First-principles data

crystal & symmetry & theory & remark & result \\
\hline
O & C2/c & HSE06+D3(BJ) & - & calculated minimum direct band gap 0.744 eV \\
SnV$_2$BaO$_6$ & #123 & DFT-PBEsol & - & near-Fermi-level density of states (DOS, window half-width ≈ 0.2 eV) 0.358 states/eV per atom; spin polarisation near the Fermi level 15.98 %; largest atomic spin magnetic moment 0.244 μ_B \\
WV3O8 & P2/m & DFT-PBEsol & - & total magnetic moment per atom 0.34 μ_B/atom \\
MnSrNa$_2$P$_2$O$_8$ & #164 & DFT-PBEsol & doubtful & directionally averaged hole effective mass (harmonic mean) 3.500 m_0 \\